[transition-state theory on ωB97M-V//r2SCAN+rVV10] a-Si3N4 slab terminated by NH2 (4.3 nm⁻²) and NH (4.3 nm⁻²), tricarbonyl(trimethylenemethane)ruthenium adsorbed on a full inhibitor layer of 1,2,4-triazole (bound by triazole + NH2* → C2H2N3* + NH3; 3.4 per nm²), less one molecule per cell,, 1.16 nm² cell (remark: not checked against measurements; one patch of a glass that a learned potential made; the slab has a lower form; with estimated vibrations): Arrhenius activation energy of molecular desorption (250 °C) = 0.75 eV, log10 of the rate constant of molecular desorption in s⁻¹ (150 °C) = 8.6, log10 of the rate constant of molecular desorption in s⁻¹ (250 °C) = 10.4, log10 of the rate constant of molecular desorption in s⁻¹ (350 °C) = 11.5
[transition-state theory on HSE06-D3(BJ)//r2SCAN+rVV10] SiOCH model surface of methylated a-SiO2 (2.8 Si-CH3/nm², 1.4 OH/nm²), tetrakis(dimethylamido)hafnium adsorbed on a full inhibitor layer of butylphosphonic acid (bound by BuPO3H2 + OH* → PC4H10O3* + H2O; 0.7 per nm²), 1.45 nm² cell (remark: not checked against measurements; one patch of a glass that a learned potential made; the slab may have a lower form; with estimated vibrations): Arrhenius activation energy of molecular desorption (250 °C) = 0.77 eV, log10 of the rate constant of molecular desorption in s⁻¹ (150 °C) = 9.9, log10 of the rate constant of molecular desorption in s⁻¹ (250 °C) = 11.7, log10 of the rate constant of molecular desorption in s⁻¹ (350 °C) = 12.9
[transition-state theory on r2SCAN+rVV10] clean Ru(0001), bis(ethylcyclopentadienyl)ruthenium adsorbed on a full inhibitor layer of butylamine (bound by BuNH2 → C4H10N* + ½ H2; 2.5 per nm²), 1.57 nm² cell (remark: not checked against measurements; with estimated vibrations): Arrhenius activation energy of molecular desorption (250 °C) = 0.79 eV, log10 of the prefactor of molecular desorption in s⁻¹ (250 °C) = 18.2, log10 of the rate constant of molecular desorption in s⁻¹ (150 °C) = 8.8, log10 of the rate constant of molecular desorption in s⁻¹ (250 °C) = 10.6, log10 of the rate constant of molecular desorption in s⁻¹ (350 °C) = 11.8